formula, symmetry, method, polycrystalline transverse sound velocity [km s⁻¹], Debye temperature from elastic wave velocities [K]
orthorhombic ordered In1.5Ga0.5NAs, "Cmm2, no. 35", DFT (PBEsol), 2.223, 274.7
AlInN2, Pmn21, DFT (PBEsol), 3.815, 542.4
orthorhombic La2Ni2ON3, "Fmmm, no. 69", DFT (PBEsol), 3.395, 482.9
monoclinic Rb2AcYTe2S2, "P2/m, no. 10", PET-MAD-S 1.6 (machine-learned potential), 2.093, 209.8
monoclinic Ba3Sr3S2Se4, "Cm, no. 8", MACE-MPA-0+D3(BJ) (machine-learned potential), 2.457, 255.2
Co2FeGa, P4/mmm, HSE06 hybrid DFT, 3.305, 473.8
MgY3O, Pm-3m, HSE06 hybrid DFT, 3.433, 399.8
orthorhombic ScSeF, "Cmcm, no. 63", r2SCAN meta-GGA, 2.900, 365.2
monoclinic LaY3Pd4O10, "Pm, no. 6", DFT (PBEsol), 2.681, 385.8
LaBrI2, P21/m, DFT (PBEsol), 1.602, 162.3
triclinic ordered CdGe0.5Si0.5As1.5P0.5, "P1, no. 1", PET-OMAD-S (machine-learned potential), 2.451, 284.1
orthorhombic GdCo2IrPt2, "Imma, no. 74", MACE-MPA-0 (machine-learned potential), 2.175, 284.5
monoclinic Hg3In3As2PSe3, "Cm, no. 8", PET-OMat-S (machine-learned potential), 1.784, 191.8
CoPt8, I4/mmm, r2SCAN meta-GGA, 2.091, 284.1
tetragonal Sc3CoIn2, "P4/mmm, no. 123", BEEF-vdW, 2.635, 319.6
orthorhombic Mg2Be3S4Se, "Imm2, no. 44", DFT (PBEsol), 3.525, 449.8